First-principles data

crystal & symmetry & system & method & result \\
\hline
BrOTl$_3$ & No. 221 & - & r²SCAN+rVV10 & volume 27.9 Å³/atom \\
AgTiZr$_2$ & No. 123 & - & optB86b-vdW & density 7.19 g/cm³; energy above competing phases 140 meV/atom; states at Fermi level 1.66 per eV per atom \\
Rb2PdS3 & C2/c & - & optB86b-vdW & volume 27.5 Å³/atom \\
GaPtSc & No. 189 & - & DFT (r2SCAN) & shear modulus 46 GPa; Young's modulus 125 GPa \\
neptunium diboride (NpB$_2$) & No. 191 & - & DFT (r2SCAN) & bulk modulus 160 GPa \\
Ba$_2$BrLiO$_2$ & No. 139 & - & r²SCAN+rVV10 & net magnetic moment 0.00 μB/atom \\
BCdGaO$_4$ & No. 82 & - & DFT (r2SCAN) & volume 11.7 Å³/atom \\
HgCl & I4/mmm & - & hybrid DFT (HSE06) & theoretical least direct gap 3.93 eV \\
FeTaO4 & I41md & double counting: following, kelvin: 600 & PBEsol+DMFT at 600 K, paramagnetic & paramagnet's gap by DMFT 2.9 eV; paramagnet's largest lasting local moment along one axis by DMFT 4.7 μB; largest instantaneous local moment along one axis by DMFT 4.73 μB \\
EuO$_6$Sc$_2$Th & No. 26 & - & DFT (r2SCAN) & density 7.18 g/cm³; energy above competing phases 41 meV/atom; cohesive energy 7.10 eV/atom \\
CaH$_6$KPd$_2$ & No. 225 & - & DFT (r2SCAN) & density 4.77 g/cm³; energy above competing phases 8 meV/atom; cohesive energy 2.93 eV/atom; states at Fermi level 0.15 per eV per atom \\
AuInMg & No. 189 & - & DFT (r2SCAN) & volume 20.2 Å³/atom \\